Computed values

Calculations on ordered Zr0.5Ti0.5O2 [No. 7] (on the lattice of HfZrO4) with DFT (PBEsol) yield a mean nearest-neighbor separation of 1.920 Å and an avg. NN distance at the Ti site (7 neighbors) of 2.154 Å.
With DFT (PBEsol), we obtain for Na3AuH4O4 [Cm] (on the lattice of Na3AgH4O4) a mean nearest-neighbor separation of 1.429 Å and an avg. NN distance at the Au site (8 neighbors) of 2.455 Å.